Computed values

Formula; Case; Theory; Remark; Impurity segregation energy from substitutional solution in bulk rhodium, energetically most favourable site (negative if bound) [eV]
S at the Σ9 (221)[1-10] symmetric tilt grain boundary in fcc Rh; one solute atom per 0.87 nm²; RPBE; the same calculation in r2SCAN missed its lab check; -1.48